{"compound": "an N dangling bond (backed by two Si) near the interface of Si3N4 on the polar faces of GaN", "system": "2.5 Å into the amorphous Si3N4 from interface 2, the N face, (000-1), of GaN against Si3N4", "method": "TASK", "remark": "one site in one model; the same calculation in HSE06 missed its lab check", "transition level above valence band of GaN (+1/0) [eV]": 1.15, "transition level above valence band of GaN (0/-1) [eV]": 1.66}
{"compound": "Ga vacancy plus 2 H near the interface of Al2O3 on GaN(0001)", "system": "Ga-face GaN(0001)/Al2O3, interface no. 1, 3.4 Å on the GaN side", "method": "DFT (r2SCAN)", "remark": "one site in one model; one charge is only metastable; includes a wider rearrangement of the stack; an unsure charge correction; the same calculation in HSE06 missed its lab check", "transition level above valence band of GaN (+5/+3) [eV]": -0.11}
{"compound": "vacancy on the Ga site near the interface of SiO2 and GaN (1-100)", "system": "3.4 Å from the interface 2 plane, in GaN, coordinated to 4 N", "method": "HISS", "remark": "one site in one model; the same calculation in HSE06 missed its lab check", "transition level above valence band of GaN (0/-1) [eV]": 1.83, "transition level above valence band of GaN (-1/-2) [eV]": 2.31, "transition level above valence band of GaN (-2/-3) [eV]": 3.09}
{"compound": "(V_N + 2H) defect near the interface of Al2SiO5 with the GaN(0001) substrate", "system": "Ga-face GaN(0001)/Al2SiO5, interface no. 1, 1.5 Å on the GaN side", "method": "TASK", "remark": "one site in one model; a metastable level in HSE06; the passivant doesn't stay bonded at the defect; the defect moves or rebonds away from this site; includes a wider rearrangement of the stack; the same calculation in HSE06 missed its lab check", "transition level above valence band of GaN (+4/+3) [eV]": 0.85}
{"compound": "Ga vacancy near the pseudomorphic Al0.5Ga0.5N/GaN(0001) interface", "system": "depth 3.6 Å in GaN, interface 1 = Ga-polar (0001) GaN meeting Al0.5Ga0.5N, 4 N nearest neighbours", "method": "HISS", "remark": "one site in one model; a metastable level in HSE06; a broken-symmetry spin state; the same calculation in HSE06 missed its lab check", "transition level above valence band of GaN (+1/0) [eV]": 1.26}